With r²SCAN+rVV10, we obtain for the 119Sn Mössbauer spectrum of C15H9F9Sn [P-1] a Sn isomer shift relative to CaSnO3 or SnO2 of 1.24 mm/s, an electric quadrupole splitting at the tin nucleus of -1.58 mm/s, a V_zz(Sn) of 18.9 ×10²¹ V/m² and an electric field gradient asymmetry η at the tin nucleus of 0.15. With r2SCAN, we obtain for the 119Sn Mössbauer spectrum of intermetallic TcRh6Sn [P4/mmm] a Sn isomer shift relative to CaSnO3 or SnO2 of 1.41 mm/s, an electric quadrupole splitting at the tin nucleus of -0.22 mm/s, a V_zz(Sn) of 2.66 ×10²¹ V/m² and an electric field gradient asymmetry η at the tin nucleus of 0.00. Calculations on the 119Sn Mössbauer spectrum of Na2MnSnS4 [C2] with r²SCAN+rVV10 yield a Sn isomer shift relative to CaSnO3 or SnO2 of 1.33 mm/s, an electric quadrupole splitting at the tin nucleus of -0.65 mm/s, a V_zz(Sn) of 7.44 ×10²¹ V/m² and an electric field gradient asymmetry η at the tin nucleus of 0.57. With r²SCAN+rVV10, we obtain for the 119Sn Mössbauer spectrum of barium mercury tin selenide BaHgSnSe4 [Ama2] a Sn isomer shift relative to CaSnO3 or SnO2 of 1.58 mm/s, an electric quadrupole splitting at the tin nucleus of 0.51 mm/s, a V_zz(Sn) of -5.95 ×10²¹ V/m² and an electric field gradient asymmetry η at the tin nucleus of 0.44. Calculations on the 119Sn Mössbauer spectrum of titanium aluminum tin carbide Ti4AlSnC2 [P-6m2] with r2SCAN yield a Sn isomer shift relative to CaSnO3 or SnO2 of 2.04 mm/s, an electric quadrupole splitting at the tin nucleus of 2.45 mm/s, a V_zz(Sn) of -29.6 ×10²¹ V/m² and an electric field gradient asymmetry η at the tin nucleus of 0.00. With r2SCAN, we obtain for the 119Sn Mössbauer spectrum of Mg2Al3Sn [R-3m] a Sn isomer shift relative to CaSnO3 or SnO2 of 2.09 mm/s and an electric quadrupole splitting at the tin nucleus of -0.02 mm/s. With r2SCAN, we obtain for the 119Sn Mössbauer spectrum of intermetallic CaPtGaSn [C2/m] a Sn isomer shift relative to CaSnO3 or SnO2 of 1.87 mm/s, an electric quadrupole splitting at the tin nucleus of -0.99 mm/s, a V_zz(Sn) of 12.0 ×10²¹ V/m² and an electric field gradient asymmetry η at the tin nucleus of 0.03. Calculations on the 119Sn Mössbauer spectrum of SnWO4 [Pnna] with r2SCAN yield a Sn isomer shift relative to CaSnO3 or SnO2 of 3.51 mm/s, an electric quadrupole splitting at the tin nucleus of 1.43 mm/s, a V_zz(Sn) of -17.3 ×10²¹ V/m² and an electric field gradient asymmetry η at the tin nucleus of 0.00.